Calculated properties

[r2SCAN] PdPt2AgO6 in Cmmm, +2.4% biaxial strain in the (001) plane: longest Ag–X distance (X = first-shell neighbor) = 2.600 Å, ε_zz (z normal to the (001) plane) = -2.222 %